DFT results

Q: What does HSE06 give for a (110)-oriented tetragonal C3Hf2Zr surface (I4/mmm) (film 6.9 angstroms in thickness)?
A: The calculated bandgap is 0.00 eV.

Q: What does HSE06 give for orthorhombic La3NiPt3 (Imm2)?
A: The calculated bandgap is 0.00 eV.

Q: What does PBEsol give for a (10-11) film of Mg2LaAs2 (about 10 Å thick (on the ordered crystal's own axes), with Bi for the outermost As)?
A: The calculated bandgap is 0.00 eV.

Task: estimate the HSE06 result for monoclinic Nb2Ta2Ti (C2/m).
Answer: calculated bandgap 0.00 eV

Task: estimate the HISS result for a (100)-oriented tetragonal RuSiY surface (P4/nmm) (film 18.7 angstroms in thickness).
Answer: calculated bandgap 0.00 eV

Task: estimate the r2SCAN result for Sn2PbCd2S5 (C2/m).
Answer: calculated bandgap 0.45 eV

Q: What does PBEsol+D3 give for a sheet of Sb2S2Te (R-3m) (2 layers)?
A: The calculated bandgap is 0.63 eV.

Q: What does rev-vdW-DF2 give for monoclinic PbS3SeSn3 (Cm)?
A: The calculated bandgap is 0.55 eV.

Task: estimate the HSE06 result for monoclinic BrI11Pb4Sr2 (Pm).
Answer: calculated bandgap 3.01 eV

Task: estimate the TASK result for cubic Al12Ru (Im-3).
Answer: calculated bandgap 0.00 eV

Task: estimate the HSE06 result for a (100)-oriented monoclinic Hf2Ni2Zn3 surface (C2/m) (film 8.2 angstroms in thickness).
Answer: calculated bandgap 0.00 eV

Q: What does HISS give for orthorhombic Cu4In3Pb3Ti6 (Amm2)?
A: The calculated bandgap is 0.00 eV.

Q: What does LDA give for rhombohedral CdHg2Te5Zn2 (R3m)?
A: The calculated bandgap is 0.00 eV.

Task: estimate the HSE12 result for a (11-20)-oriented rhombohedral Al5AsPSb3 surface (R3m) (film 6.3 angstroms in thickness).
Answer: calculated bandgap 0.86 eV

Task: estimate the PBEsol result for a (10-10)-oriented hexagonal Al6FeSi2 surface (P-62m) (film 11.5 angstroms in thickness).
Answer: calculated bandgap 0.00 eV

Task: estimate the rVV10 result for tetragonal InIr2U2 (P4/mbm).
Answer: calculated bandgap 0.00 eV

Q: What does HSE06 give for a (11-20)-oriented trigonal MgPbSe3Sn surface (P3m1) (film 6.2 angstroms in thickness)?
A: The calculated bandgap is 0.95 eV.

Q: What does HSE06 give for monoclinic Au5Cu4Ga2 (C2/m)?
A: The calculated bandgap is 0.00 eV.

Task: estimate the r2SCAN result for a (101) film of Al5Co3Ni2 (film thickness ~11 Å, {510}-oriented with respect to the parent cubic axes).
Answer: calculated bandgap 0.00 eV

Q: What does HSE06 give for monoclinic SnTe5 (P2/m)?
A: The calculated bandgap is 0.00 eV.

Q: What does optB86b-vdW give for the (110) surface of RuIrO4 (I41md) (8.9 Å film)?
A: The calculated bandgap is 0.00 eV.

Q: What does WC give for a (0001) film of Ag3Cu (about 9 Å thick, with Au for the outermost Ag)?
A: The calculated bandgap is 0.00 eV.

Q: What does HSE06 give for a (11-20)-oriented trigonal Bi2Hf3P2Ti surface (P3m1) (film 3.8 angstroms in thickness)?
A: The calculated bandgap is 0.00 eV.

Task: estimate the HSE12 result for the (111) surface of K2Po (Fm-3m) (19.1 Å film).
Answer: calculated bandgap 2.51 eV